DFT results

A freestanding 1.25-nm-thick (110)-oriented thin film of osmium monosilicide in Pm-3m (6 atomic layers, 300 K, current along [1-10]) was studied in RPBE on rescaled r2SCAN geometries (remark: not checked against measurements), where its ballistic conductance per width equals 7.62 G₀/nm, its ballistic conductance per cross-sectional area equals 0.469 ×10¹⁵ S/m², its ratio to the bulk's ballistic conductance per area equals 0.975 and its ratio to the bulk's conductivity (at the same constant relaxation time) equals 0.457.

Within PBEsol + non-self-consistent spin-orbit coupling on rescaled r2SCAN geometries, a freestanding 1.32-nm-thick (101)-oriented thin film of diplatinum silicide in I4/mmm (12 atomic layers, both faces Pt-terminated and cut 0.82 Å above the next Si layer, 300 K, current along [1-1-1]) (remark: not checked against measurements) is found to have a ballistic conductance per width of 6.87 G₀/nm, a ballistic conductance per cross-sectional area of 0.406 ×10¹⁵ S/m², a ratio to the bulk's ballistic conductance per area of 0.536 and a ratio to the bulk's conductivity (at the same constant relaxation time) of 0.397.

A freestanding 1.17-nm-thick (110)-oriented thin film of columbium in Im-3m (5 atomic layers, with 6.4 O atoms/nm² adsorbed in an ordered layer on the top face, 300 K, current along [1-1-1]) was studied in r²SCAN (remark: not checked against measurements), where its ballistic conductance per width equals 16.2 G₀/nm, its ballistic conductance per cross-sectional area equals 1.07 ×10¹⁵ S/m², its ratio to the bulk's ballistic conductance per area equals 0.577, its ratio to the bulk's conductivity (at the same constant relaxation time) equals 0.349 and its ratio to the clean film's ballistic conductance (along the same crystal direction) equals 0.781.

A freestanding 0.22-nm-thick (100)-oriented thin film of tantalum(IV) carbide in Fm-3m (1 atomic layer, 300 K, current along [001]) was studied in PBEsol on rescaled r2SCAN geometries (remark: not checked against measurements), where its ballistic conductance per width (Fermi level shifted by -0.2 eV) equals 2.13 G₀/nm, its ballistic conductance per width (Fermi level shifted by -0.1 eV) equals 2.23 G₀/nm, its ballistic conductance per width (Fermi level shifted by +0.1 eV) equals 2.73 G₀/nm and its ballistic conductance per width (Fermi level shifted by +0.2 eV) equals 3.02 G₀/nm.